Simulation summary

We ran r2SCAN+rVV10 on the band of the C-C stretch of CH3 bonded to C (mixed with the rock of CH3 bonded to C; the higher in wavenumber of 2 such; 3 modes per cell) at the reacting site after the step O-H* + Hf(OiPr)4 → O-Hf(OiPr)3* + iPrOH on α-cristobalite SiO2(101) with 4.9 single silanols per nm² (1.6 nm² cell) (remark: the product may have lower forms) and found that its average length of the stretching bonds is 1.519 angstrom, its bond-parallel Cartesian force constant k∥ between the two bonded atoms is 18.3 eV/Å² and its weight of the assigned motion in the band is 55 %.